| formula | case | theory | remark | result |
|---|---|---|---|---|
| In-Ga-Zn oxide (amorphous, 2:1:3 metal atomic ratio) | O atom (bonded to 1 In, 1 Ga and 1 Zn at 1.84 to 2.18 Å), quenched structure 7, no defects | HSE06 on r2SCAN geometries | such values missed their lab check; a learned potential made the glass | quadrupole coupling C_Q of ¹⁷O -4.40 MHz |
| amorphous In-Ga-Zn oxide (In:Ga:Zn = 3:1:2) | O atom (bonded to 1 In, 1 Ga and 1 Zn; 3.26 Å from the defect) at interstitial H (charge -1; as a hydroxyl; nearest metals Zn at 2.4 Å, Zn at 2.5 Å, Ga at 2.9 Å, Ga at 3.2 Å and In at 3.3 Å) | LAK on r2SCAN geometries | such values missed their lab check; a learned potential made the glass; it may ionize in a larger cell; metals trap two of the electrons, and in HSE06 such forms are almost never as stable as charge +1; includes a lasting rearrangement of the glass | quadrupole coupling C_Q of ¹⁷O 4.55 MHz |
| amorphous In2O3 | O atom (bonded to 4 In; 3.84 Å from the defect) at an O vacancy (charge +2; the missing O was bonded to 4 In; nearest metals In at 2.3 Å, In at 2.5 Å, In at 2.5 Å, In at 2.7 Å and In at 3.7 Å) | r²SCAN | such values missed their lab check; a learned potential made the glass | quadrupole coupling C_Q of ¹⁷O 2.98 MHz; field-gradient asymmetry η 0.66 |
| In-Ga-Zn oxide (amorphous, 5:1:6 metal atomic ratio) | O atom (bonded to 3 In and 1 Zn at 1.90 to 2.40 Å), quenched structure 7, no defects | HSE06 on r2SCAN geometries | such values missed their lab check; a learned potential made the glass | quadrupole coupling C_Q of ¹⁷O 3.26 MHz |
| amorphous GaZnO_x (Ga/Zn = 5/1) | O atom (of a hydroxyl; neighbours Ga at 1.92 Å (which has 5 O), Zn at 2.04 Å (5 O); H at 0.963 Å; 0.96 Å from the defect) at interstitial H (charge -1; as a hydroxyl; nearest metals Zn at 2.5 Å, Ga at 2.5 Å, Ga at 2.5 Å, Ga at 2.6 Å and Ga at 2.8 Å) | HSE06 on r2SCAN geometries | such values missed their lab check; a learned potential made the glass; metals trap two of the electrons; includes a lasting rearrangement of the glass | quadrupole coupling C_Q of ¹⁷O -7.35 MHz; field-gradient asymmetry η 0.84 |
| amorphous InGaO_x (In/Ga = 1/1) | O atom (bonded to 1 In and 2 Ga; 2.08 Å from the defect) at an O vacancy holding two H (charge +2; as one H on metal and a hydroxyl; the missing O was bonded to 2 In and 1 Ga; nearest metals Ga at 1.8 Å, In at 2.3 Å, In at 2.9 Å, In at 3.7 Å and Ga at 3.7 Å) | HSE06 on r2SCAN geometries | such values missed their lab check; a learned potential made the glass; the sign means little, as η is near 1 | quadrupole coupling C_Q of ¹⁷O 3.67 MHz |
| In-Ga-Zn oxide (amorphous, 3:2:1 metal atomic ratio) | O atom (bonded to 1 In, 1 Ga and 1 Zn; 3.07 Å from the defect) at an O vacancy holding one H (charge +1; as H on metal; the missing O was bonded to 1 Ga and 3 Zn; nearest metals Ga at 1.8 Å, Zn at 2.1 Å, Zn at 2.4 Å, Zn at 2.5 Å and In at 3.2 Å) | HSE06 on r2SCAN geometries | such values missed their lab check; a learned potential made the glass | quadrupole coupling C_Q of ¹⁷O 3.82 MHz |
| In-Ga-Zn oxide (amorphous, 10:1:1 metal atomic ratio) | O atom (bonded to 3 In at 2.07 to 2.15 Å), quenched structure 7, no defects | HSE06 on r2SCAN geometries | such values missed their lab check; a learned potential made the glass | quadrupole coupling C_Q of ¹⁷O 5.91 MHz |
| amorphous GaZnO_x (Ga/Zn = 1/5) | O atom (bonded to 4 Zn; 2.11 Å from the defect) at interstitial H (charge -1; as a hydroxyl; nearest metals Zn at 2.3 Å, Zn at 2.3 Å, Zn at 2.4 Å, Zn at 2.4 Å and Zn at 2.5 Å) | r²SCAN | such values missed their lab check; a learned potential made the glass; it may ionize in a larger cell; metals trap two of the electrons, and in HSE06 such forms are almost never as stable as charge +1; includes a lasting rearrangement of the glass | quadrupole coupling C_Q of ¹⁷O 2.16 MHz; field-gradient asymmetry η 0.45 |
| In-Ga-Zn oxide (amorphous, 1:3:2 metal atomic ratio) | O atom (bonded to 2 Ga and 1 Zn; 3.91 Å from the defect) at an O vacancy with one H 3.9 Å away (charge -1; as H on metal; the missing O was bonded to 1 Ga and 3 Zn; the metals nearest to the vacant site are Ga at 1.6 Å, Zn at 1.6 Å, Ga at 2.0 Å, Ga at 3.2 Å and Ga at 3.3 Å) | LAK on r2SCAN geometries | such values missed their lab check; a learned potential made the glass; it may ionize in a larger cell; metals trap two of the electrons, and in HSE06 such forms are almost never as stable as charge +1 | quadrupole coupling C_Q of ¹⁷O 5.58 MHz |
| amorphous InZnO_x (In/Zn = 1/5) | O atom (bonded to 4 Zn; 2.91 Å from the defect) at an O vacancy holding one H (charge +1; as H on metal; the missing O was bonded to 2 In and 2 Zn; nearest metals Zn at 2.0 Å, In at 2.2 Å, Zn at 2.3 Å, In at 2.4 Å and In at 2.8 Å) | HSE06 on r2SCAN geometries | such values missed their lab check; a learned potential made the glass | quadrupole coupling C_Q of ¹⁷O 3.96 MHz |
| In-Ga-Zn oxide (amorphous, 4:1:1 metal atomic ratio) | O atom (bonded to 2 In and 1 Ga; 3.20 Å from the defect) at interstitial H (charge -1; as a hydroxyl; nearest metals Ga at 2.4 Å, In at 2.7 Å, In at 2.7 Å, In at 2.9 Å and In at 3.1 Å) | HSE06 on r2SCAN geometries | such values missed their lab check; a learned potential made the glass; metals trap two of the electrons, and in HSE06 such forms are almost never as stable as charge +1; includes a lasting rearrangement of the glass | quadrupole coupling C_Q of ¹⁷O 5.60 MHz |
| In-Ga-Zn oxide (amorphous, 1:4:1 metal atomic ratio) | O atom (bonded to 2 Ga and 1 Zn at 1.82 to 1.95 Å), quenched structure 4, no defects | HSE06 on r2SCAN geometries | such values missed their lab check; a learned potential made the glass | quadrupole coupling C_Q of ¹⁷O 4.87 MHz |
| In-Ga-Zn oxide (amorphous, 1:1:4 metal atomic ratio) | O atom (bonded to 1 In, 1 Ga and 1 Zn; to 1 In, 1 Ga and 2 Zn without the defect; 3.19 Å from the defect) at an O vacancy with one H 3.0 Å away (charge -1; as H on metal; the missing O was bonded to 1 In and 2 Zn; the metals nearest to the vacant site are In at 1.5 Å, Zn at 1.7 Å, Zn at 2.6 Å, Ga at 3.1 Å and Zn at 3.1 Å) | r²SCAN | such values missed their lab check; a learned potential made the glass; metals trap two of the electrons, and in HSE06 such forms are almost never as stable as charge +1 | quadrupole coupling C_Q of ¹⁷O 3.56 MHz; field-gradient asymmetry η 0.84 |
| amorphous Ga2O3 | O atom (bonded to 3 Ga; 3.19 Å from the defect) at an O vacancy holding one H (charge +1; as H on metal; the missing O was bonded to 3 Ga; nearest metals Ga at 1.7 Å, Ga at 1.9 Å, Ga at 2.3 Å, Ga at 3.0 Å and Ga at 3.7 Å) | LAK on r2SCAN geometries | such values missed their lab check; a learned potential made the glass | quadrupole coupling C_Q of ¹⁷O 4.55 MHz |
| amorphous In-Ga oxide (In:Ga = 2:1) | O atom (bonded to 1 In and 2 Ga; 3.38 Å from the defect) at an O vacancy holding two H (charge +2; as one H on metal and a hydroxyl; the missing O was bonded to 2 In and 1 Ga; nearest metals Ga at 1.9 Å, In at 2.2 Å, In at 2.2 Å, In at 3.4 Å and In at 3.7 Å) | LAK on r2SCAN geometries | such values missed their lab check; a learned potential made the glass | quadrupole coupling C_Q of ¹⁷O 3.94 MHz |
| amorphous GaZnO_x (Ga/Zn = 2/1) | O atom (bonded to 2 Ga and 1 Zn; 3.40 Å from the defect) at interstitial H (charge +1; as a hydroxyl; nearest metals Ga at 2.3 Å, Ga at 2.5 Å, Ga at 2.5 Å, Ga at 2.7 Å and Zn at 2.8 Å) | LAK on r2SCAN geometries | such values missed their lab check; a learned potential made the glass; includes a lasting rearrangement of the glass | quadrupole coupling C_Q of ¹⁷O 4.76 MHz |
| amorphous In-Ga-Zn oxide (In:Ga:Zn = 2:1:1) | O atom (neighbours Zn at 1.90 Å (which has 4 O), Zn at 1.96 Å (4 O), Zn at 1.97 Å (3 O), In at 2.19 Å (6 O); H at 2.14 Å; 2.02 Å from the defect) at an O vacancy with one H 3.1 Å away (charge -1; as H on metal; the missing O was bonded to 1 Ga and 2 Zn; the metals nearest to the vacant site are Zn at 1.6 Å, Ga at 1.6 Å, Zn at 2.2 Å, Zn at 2.6 Å and In at 3.3 Å) | HSE06 on r2SCAN geometries | such values missed their lab check; a learned potential made the glass; the structure isn't a minimum in HSE06; it may ionize in a larger cell; metals trap two of the electrons, and in HSE06 such forms are almost never as stable as charge +1 | quadrupole coupling C_Q of ¹⁷O 2.73 MHz; field-gradient asymmetry η 0.67 |
| amorphous InZnO_x (In/Zn = 2/1) | O atom (bonded to 2 In and 2 Zn at 2.03 to 2.24 Å), quenched structure 8, no defects | r²SCAN | such values missed their lab check; a learned potential made the glass; the sign means little, as η is near 1 | quadrupole coupling C_Q of ¹⁷O 4.20 MHz; field-gradient asymmetry η 0.94 |
| amorphous In-Ga-Zn oxide (In:Ga:Zn = 2:3:1) | O atom (bonded to 2 In and 2 Ga; 3.65 Å from the defect) at an O vacancy holding two H (charge +2; as one H on metal and a hydroxyl; the missing O was bonded to 1 In and 2 Ga; nearest metals Ga at 1.8 Å, In at 2.2 Å, Ga at 2.5 Å, Ga at 3.4 Å and Ga at 3.8 Å) | LAK on r2SCAN geometries | such values missed their lab check; a learned potential made the glass; the sign means little, as η is near 1 | quadrupole coupling C_Q of ¹⁷O 2.40 MHz |
| amorphous Ga-Zn oxide (Ga:Zn = 1:2) | O atom (bonded to 1 Ga and 2 Zn at 1.81 to 1.92 Å), defect-free, quenched sample 7 | HSE06 on r2SCAN geometries | such values missed their lab check; a learned potential made the glass | quadrupole coupling C_Q of ¹⁷O 4.51 MHz |
| amorphous GaZnO_x (Ga/Zn = 1/1) | O atom (bonded to 1 Ga and 2 Zn at 1.81 to 1.97 Å), quenched structure 3, no defects | HSE06 on r2SCAN geometries | such values missed their lab check; a learned potential made the glass; the sign means little, as η is near 1 | quadrupole coupling C_Q of ¹⁷O 5.42 MHz |
| amorphous InGaZnO4 (cooled at 3 K/ps) | O atom (bonded to 1 In, 1 Ga and 1 Zn; 2.66 Å from the defect) at an O vacancy with one H 2.4 Å away (charge -1; as H on metal; the missing O was bonded to 2 Ga and 1 Zn; the metals nearest to the vacant site are Zn at 1.4 Å, Ga at 1.4 Å, Ga at 2.0 Å, Zn at 3.4 Å and Zn at 3.7 Å) | LAK on r2SCAN geometries | such values missed their lab check; a learned potential made the glass; it may ionize in a larger cell; metals trap two of the electrons, and in HSE06 such forms are almost never as stable as charge +1 | quadrupole coupling C_Q of ¹⁷O 5.07 MHz |
| In-Ga-Zn oxide (amorphous, 1:2:1 metal atomic ratio) | O atom (bonded to 2 In and 2 Zn; 3.10 Å from the defect) at an O vacancy with one H 3.9 Å away (charge -1; as H on metal; the missing O was bonded to 2 Ga and 1 Zn; the metals nearest to the vacant site are Ga at 1.3 Å, Ga at 2.1 Å, In at 2.1 Å, Ga at 3.3 Å and Ga at 3.4 Å) | LAK on r2SCAN geometries | such values missed their lab check; a learned potential made the glass; metals trap two of the electrons, and in HSE06 such forms are almost never as stable as charge +1 | quadrupole coupling C_Q of ¹⁷O 3.77 MHz |